First-principles data

a-InGaZnO₄ at a low density of 4.75 g/cm³, O atom (bonded to 2 In and 2 Zn at 2.00 to 2.23 Å), defect-free, melt-quenched sample 6 / r2SCAN with semicore states (remark: such values missed their lab check; a learned potential made the glass) / ¹⁷O quadrupole coupling C_Q (eQV_zz/h) -2.52 MHz